Calculated properties

r2SCAN+rVV10 on r2SCAN geometries run on cubic Cu (Fm-3m, no. 225), brittle cleavage on a (111) plane containing an interstitial hydrogen layer, 1 H per 9 primitive in-plane unit cells (planar density 2.01 × 10¹⁴ cm⁻²), electrically neutral cell, fracture plane between layers initially 2.06 Å apart (remark: not checked against measurements) finished: change in work of separation per H solute atom vs. the undoped crystal, without surface relaxation = -0.64 eV, critical stress σc for rigid cleavage, estimated at the r²SCAN peak-stress opening = 23.0 GPa, relative change in maximum cleavage stress with respect to the pristine crystal, estimated at the separation where the r²SCAN traction peaks = -4.4 %
RPBE on rescaled r2SCAN geometries run on cubic Ir (Fm-3m, no. 225), brittle cleavage on a (111) plane containing an interstitial hydrogen layer, 1 H per 3 primitive in-plane unit cells (planar density 5.21 × 10¹⁴ cm⁻²), electrically neutral cell, fracture plane between layers initially 2.22 Å apart (remark: not checked against measurements) finished: change in work of separation per H solute atom vs. the undoped crystal, without surface relaxation = -1.29 eV, critical stress σc for rigid cleavage, estimated at the r²SCAN peak-stress opening = 30.2 GPa, relative change in maximum cleavage stress with respect to the pristine crystal, estimated at the separation where the r²SCAN traction peaks = -19.7 %